HfPd$_9$Ta$_2$ (I4/mmm, tetragonal); DFT-r2SCAN; shortest Ta–Pd bond length: 2.76 Å; shortest Hf–Pd bond length: 2.77 Å; shortest Pd–Pd distance: 2.77 Å